DFT results

According to RPA@r2SCAN, HfZrTi2Ge2 [Fmm2] has an energy of mixing from HfTiGe and ZrTiGe in the I4/mmm structure of 0.542 meV/atom.